Computed values

According to r2SCAN meta-GGA, Ag5 Cu3 (#123) has a density of states within about 0.2 eV of the Fermi level of 0.264 states/eV per atom.
According to v2-sregTM, Ge1 Ni6 Ru2 Si3 (#6) has a calculated band gap of 0.00 eV.
At the WC level, Ca4Sn2S3O5 (Pm) (-1% biaxial strain in the (001) plane) shows a mean electron effective mass of 0.32 m_e.
At the r2SCAN meta-GGA level, In3 Rh1 (#136) (+1.5% biaxial strain in the (110) plane) shows a density of states within about 0.4 eV of the Fermi level of 0.337 states/eV per atom, an energy relative to the unstrained cell of 4.806 meV/atom and a mean in-plane stress, positive in tension of 2.232 GPa.
According to MACE-MPA-0 (machine-learned potential), B4 Fe2 Ti1 (#71) has a bulk modulus of 260 GPa.
According to r2SCAN meta-GGA, Au3 Mn1 (#139) (remark: not the ground state) has an elastic constant C13 of 129.9 GPa, an elastic constant C33 of 162.8 GPa, an elastic constant C44 of 43.84 GPa, a largest spin moment on one atom of 4.458 μB, a Poisson's ratio (Hill average) of 0.404 and a longitudinal speed of sound in a polycrystal of 3.354 km/s.
At the DFT-LDA level, In3B5N5As3 (P3m1) shows a density of states within about 0.4 eV of the Fermi level of 0.322 states/eV per atom.
At the GGA-PBEsol level, C2 Si7 Sn1 (#8) shows a density of states within about 0.2 eV of the Fermi level of 0.065 states/eV per atom.
According to SevenNet-0 (machine-learned potential), LiOsSb2O6 (R3) has a formation energy of -1.29 eV/atom.
According to PBEsol+SOC, Al1 As1 Ga1 P1 (#25) (at 3 GPa) has a calculated band gap of 0.97 eV.
According to GGA-PBEsol, Hg2 Te3 Zn1 (#139) has a density of states within about 0.2 eV of the Fermi level of 0.482 states/eV per atom, a shear modulus (Hill average) of 23.17 GPa, a Young's modulus (Hill average) of 61.58 GPa, an elastic constant C11 of 93.13 GPa, an elastic constant C12 of 54.96 GPa and an elastic constant C13 of 35.37 GPa.
At the r2SCAN meta-GGA level, rhombohedral aluminum carbide (+3.38% shear strain between [0001] and [11-20]) shows a mean electron effective mass of 0.37 m_e.
At the GGA-PBEsol level, Na2 S2 Sr1 (#139) (on the lattice of SrAg2S2) shows a mean distance to the nearest neighbour of 2.747 Å and a mean distance from the Na site to its 8 nearest neighbours of 2.705 Å.
At the SG4 level, Pd7 Rh1 (#225) shows a density of states within about 0.2 eV of the Fermi level of 1.938 states/eV per atom, a shear modulus (Hill average) of 68.44 GPa, a Young's modulus (Hill average) of 185.7 GPa, an elastic constant C11 of 270.2 GPa, an elastic constant C12 of 189.4 GPa and an elastic constant C44 of 97.42 GPa.
At the GGA-PBEsol level, Ge1 Ni5 Si1 (#123) (+1% biaxial strain in the (110) plane) shows a volume of 11.5 Å³/atom.
At the optPBE-vdW level, C8 Nb3 Si5 (#156) (at 6 GPa) shows a density of states within about 0.4 eV of the Fermi level of 0.366 states/eV per atom.